DFT results

1. BaCu2S2 (I4/mmm), +2% uniaxial strain along [100], other dimensions held: RPBE theoretical smallest direct gap 0.687 eV; vs measured: unstrained BaCu2S2 (α, Pnma): band gap = 2.3 eV